DFT results

Au (Fm-3m), Bi on Au's site at the coherent twin boundary on (111); r²SCAN (VASP); net atomic charge of Bi from Bader analysis, site nearest the fault plane: 0.8 e; d_min(Bi–Au) at the site closest to the fault plane: 2.993 angstrom; off-center displacement of Bi at the site closest to the fault plane: 0.00 angstrom; Bader charge of Bi far from the fault: 0.8 e; shortest Bi–Au bond length far from the fault: 2.986 angstrom; distance of the Bi atom from its ideal site in the bulk-like region far from the fault: 0.00 angstrom
reaction Ru(Cp)* → Ru(cyclo[CCHCHCHCH])* + H* on Al-terminated RuAl(100); harmonic transition-state theory on r²SCAN+rVV10//rev-vdW-DF2 (remark: the same calculation in rev-vdW-DF2 missed its lab check on barriers); log10 kf(200 °C) in s⁻¹: -10.7; log10 kf(300 °C) in s⁻¹: -6.6; log10 kf(400 °C) in s⁻¹: -3.8; lg(k_rev/s⁻¹) at 300 °C, site-normalised, unit coverages: 3.3
scission of surface-bound CH2OH into surface-bound CH2 and OH on Rh(211); optB88-vdW//rev-vdW-DF2 (remark: not checked against measurements); ΔrE for separately adsorbed species: -0.64 eV
hexagonal 2H-WS2 (P63/mmc) with W sites 2% occupied by V (3.7×10²⁰ dopants/cm³), layered crystal in bulk form, neutral dopant superlattice, r2SCAN+rVV10 cell parameters of the undoped host, SOC excluded; TASK on r²SCAN+rVV10 geometries (remark: not checked against measurements); Fermi velocity relative to that of the undoped band, corrected for supercell zone folding: 0.98; Bloch spectral weight of the unfolded band at the Fermi level EF: 84 %; V character of the band at the Fermi surface: 8.6 %; projection of the pristine host band onto the atom the dopant replaces, at the Fermi surface: 1.3 %
monoclinic hafnium dioxide (P2_1/c), Hg_Hf defect, M_tot = 1 μ_B at q = +1, M_tot = 0 μ_B at q = 0; HSE (remark: such values missed their lab check); photoluminescence linewidth at 0 K for recombination of a conduction-band electron with the defect in charge state +1: 0.45 eV
SiMe3(NHSiMe3) adsorbed on hydroxylated monoclinic ZrO2(-111), with 4.5 bridging OH per nm², coverage 0.75 per nm², intact; rev-vdW-DF2//r²SCAN+rVV10 (remark: not checked against measurements; a bond of the surface opens); ΔE_ads (negative means binding): -0.90 eV
Si3N4, recoiling N atom, β-Si3N4 structure, off the threefold axes, bonded to 3 Si, 182-atom cell at 0 K, kicked along [-0.28 -0.4 0.68 1], 27° from pointing at a bonded neighbour, on a line that passes 0.5 Å from the N atom 2.8 Å ahead; r²SCAN molecular dynamics (remark: not checked against measurements; from the kinematics of one head-on collision with a free atom); lowest Xe ion impact energy that can deliver the threshold recoil for any residual damage: 74.6 eV; minimum electron kinetic energy to reach the recoil threshold for any residual lattice damage: 145 keV
the gas-phase dissociative electron attachment e⁻ + AsH(tBu) → AsH⁻ + tBu; CCSD(T)//ωB97X-D3(BJ) (remark: not checked against measurements); thermochemical onset at 0 K: 1.19 eV
HfF4(100), reaction Hf* + 4 F* + Htfac(g) → Hf vacancy + HfF3(tfac)(g) + HF(g) (tfac = trifluoroacetylacetonate) at a top Hf atom (originally bonded to 6 F), 1.52 nm² cell; r²SCAN+rVV10 (remark: this method missed its lab check on which materials etch); overall reaction energy per removed atom: 3.46 eV
α-germanium monotelluride (R3m), Si_Te defect; r²SCAN+rVV10; minimum Si–Ge interatomic distance in charge state -2: 2.54 angstrom; distance of the Si atom from the lattice site, charge -2: 0.15 angstrom
amorphous InGaZnO4, Zn atom (bonded to 4 O; 3.72 Å from the defect) at interstitial H (charge -1; as H on metal; nearest metals Zn at 1.7 Å, Zn at 1.7 Å, Zn at 2.6 Å, Zn at 2.8 Å and Zn at 3.3 Å); HSE06 on r²SCAN geometries (remark: such values missed their lab check; a learned potential made the glass; usually not the lowest form at this charge; includes a lasting rearrangement of the glass); ⁶⁷Zn quadrupolar coupling constant C_Q: 34.1 MHz
the reaction TiNI2* + H* → TiNI* + HI* on N/Ti-terminated TiN(100); harmonic transition-state theory on optB88-vdW//rev-vdW-DF2 (remark: the same calculation in rev-vdW-DF2 missed its lab check on barriers; a lower minimum than the products' lies just after the saddle; only an estimate, as no saddle converged); lg(k_rev/s⁻¹) at 300 °C, site-normalised, unit coverages: 13.1
isolated neutral He–Mg diatomic system, lowest state found, positive when the dipole vector (− to +) points toward Mg; scalar-relativistic r²SCAN; dipole moment at a separation of 1.2 Å: -3.78 D; dipole moment at a separation of 1.3 Å: -3.77 D; dipole moment at a separation of 1.4 Å: -3.68 D; dipole moment at a separation of 1.5 Å: -3.52 D; dipole moment at a separation of 1.6 Å: -3.31 D; dipole moment at a separation of 1.8 Å: -2.79 D
gaseous InH2(AsH3), name: (arsine)dihydridoindium; PBE0-D3(BJ)//ωB97X-D3(BJ) (remark: not checked against measurements); VIE: 6.73 eV; AIE: 5.89 eV; vertical electron affinity: 0.72 eV; electron affinity (adiabatic): 1.28 eV; VDE of the anion: 1.74 eV
amorphous SiO2 with 4.1 OH per nm², trimethylindium adsorbed on a full inhibitor layer of (dimethylamino)trimethylsilane (bound by SiMe3(NMe2) + H* → SiC3H9* + C2H7N; 2.8 per nm²), 1.45 nm² cell, gas at 10 Pa; transition-state theory on ωB97M-V//r²SCAN+rVV10 (remark: not checked against measurements; one patch of a glass that a learned potential made; the slab has a lower form; with estimated vibrations); log10 of the equilibrium fractional coverage by the intact molecule at 250 °C, ignoring reactions: -6.4
amorphous phase of In-Ga-Zn-O with 1:1:2 cation stoichiometry, O atom (neighbours Zn at 1.92 Å (which has 4 O), In at 2.13 Å (5 O), Ga at 2.16 Å (4 O), In at 2.21 Å (6 O); 2.45 Å from the defect) at an O vacancy (charge 0; the missing O was bonded to 2 Ga and 1 Zn; nearest metals Ga at 1.6 Å, Ga at 1.6 Å, Zn at 2.4 Å, Zn at 3.2 Å and Zn at 3.6 Å); r²SCAN ΔSCF (remark: not checked against measurements; a learned potential made the glass); O 1s core-level binding energy shift relative to the O average in the defect-free film: 0.25 eV
the gas-phase abstraction TiBr4 + SiH3 → TiBr3 + SiH3Br; ωB97X-D3(BJ); ΔSr(T = 298 K, P = 1 bar): 20.7 J/(mol K); ΔZPE_rxn: 8.3 kJ/mol
intermediate of the gas-phase ligand exchange Ni(tmeda)Cl2 + BH3 → NiH(tmeda)Cl + BH2Cl, triplet, with both the old and the new bonds; tmeda: tetramethylethylenediamine; PW6B95-D3(BJ)//ωB97X-D3(BJ) (ωB97X-V for some structures) (remark: not checked against measurements); enthalpy relative to the separated reactants at 298 K: -94.8 kJ/mol
NH3 on CH3-terminated Si(111), all top-layer Si dangling bonds capped by CH3, non-dissociative adsorption, θ = 0.87 nm⁻²; rev-vdW-DF2//r²SCAN+rVV10 (remark: not checked against measurements); ΔE_ads (negative means binding): -0.12 eV
amorphous indium zinc oxide with an atomic In:Zn ratio of 1:1, O atom (bonded to 3 In and 1 Zn; 2.93 Å from the defect) at an O vacancy holding one H (charge +1; as H on metal; the missing O was bonded to 2 In and 1 Zn; nearest metals In at 2.0 Å, Zn at 2.1 Å, In at 2.2 Å, In at 3.1 Å and Zn at 3.7 Å); HSE06 on r²SCAN geometries (remark: such values missed their lab check; a learned potential made the glass); ¹⁷O quadrupolar coupling constant C_Q: 1.61 MHz
missing O atom near the interface of amorphous Al2O3 with amorphous InGa3Zn2O8, 1.2 Å into the amorphous Al2O3 from interface 1, total charge 0, reaction: the O vacancy + H2 → 2 H on its cations; RPBE (remark: one path at one site in one model; the products have a lower arrangement; not checked against measurements); energy of the reaction-path end point relative to the neutral site and H2 at infinite separation: 0.95 eV
wurtzite zinc(II) oxide (P6_3mc), Re_Zn defect; DD-RSH-CAM (remark: this charge state isn't settled); minimum Re–O interatomic distance in charge state +2: 1.85 angstrom; distance of the Re atom from the lattice site, charge +2: 0.34 angstrom
bare Mo(110) surface, ordered monolayer of the phosphonic acid C6H6F9O3P (R-PO(OH)2 → RPO3H* + ½ H2, R = 1H,1H,2H,2H-perfluorohexyl), grafting density 2.38 molecules/nm², 1 per simulation cell; BEEF-vdW on rev-vdW-DF2 geometries (remark: not checked against measurements); energy change per molecule on reaction of the gas with the uncoated surface (negative if energy is released): -2.73 eV; work function of the surface without the monolayer: 4.79 eV
nitrided SiO2 on Si(001), Si atom (bonded to 3 O at 1.61 to 1.63 Å and 1 Se at 2.22 Å; bonded to the added Se; 1.7 Å into the amorphous SiO2 from the interface) at an N dangling bond (backed by two Si) with Se in place of the N (charge 0; 2.1 Å into the amorphous SiO2 from the interface) in a stack; HSE (remark: one small model of the interface); ground-state Si partial charge from intrinsic atomic orbitals: 1.54 e